Computed values

Q: What does PBE0-D3(BJ) give for the gas-phase reaction SiMe3(CF3) → SiMe2(CF3) + Me?
A: The d_reactant(Si-C), leaving ligand is 1.863 angstrom, the total Mayer-Wiberg bond order to the leaving ligand is 0.91, the relaxed bond force constant k_relaxed for the bond that dissociates is 295 N/m, the net Bader charge on the leaving group in the reactant is -0.68 e and the De (frozen fragment geometries) is 429 kJ/mol.

Q: What does PBE0-D3(BJ) give for the gas-phase reaction Si(CH2tBu)Cl3 → SiCl3 + CH2tBu?
A: The d_reactant(Si-C), leaving ligand is 1.855 angstrom, the total Mayer-Wiberg bond order to the leaving ligand is 0.87, the relaxed bond force constant k_relaxed for the bond that dissociates is 287 N/m, the net Bader charge on the leaving group in the reactant is -0.61 e and the De (frozen fragment geometries) is 412 kJ/mol.